## monoclinic CsLiCd3O4 [Cm]
LDA results
effective mass of electrons: 0.24 mₑ